First-principles data

compound; symmetry; case; functional; formation enthalpy [eV]
Pd₂Rh; #139; neutral palladium vacancy defect, in the palladium-rich limit; r²SCAN; 1.62
sodium triniobate; #72; neutral oxygen vacancy defect, in the oxygen-rich limit; r²SCAN; 3.88
Cd₂STe; #26; neutral cadmium vacancy defect, in the cadmium-rich limit; r²SCAN+rVV10; 2.96
AlHf3N2; P63/mmc; neutral Al vacancy, Al-rich; r²SCAN; 3.85
AgPd3S4; P42/m; neutral S vacancy, S-rich; r²SCAN; 2.36
GeIn₂Se₄; #12; neutral selenium vacancy defect, in the selenium-rich limit; r²SCAN+rVV10; 1.64
Ba2TaO4; I4/mmm; neutral O vacancy, O-rich; r²SCAN; 5.89
Br₆Cs₄Mg; #167; neutral magnesium vacancy defect, in the magnesium-rich limit; r²SCAN+rVV10; 7.33
rubidium aluminum tungstate; #164; neutral aluminum vacancy defect, in the aluminum-rich limit; r²SCAN+U; 12.39
BiIr2O6; P-31m; neutral O vacancy, O-rich; r²SCAN; 2.98
S₄Te₂Zr₃; #156; neutral zirconium vacancy defect, in the zirconium-rich limit; r²SCAN; 5.01
Cs₂Ge₃O₉Ti; #176; neutral oxygen vacancy defect, in the oxygen-rich limit; r²SCAN; 3.32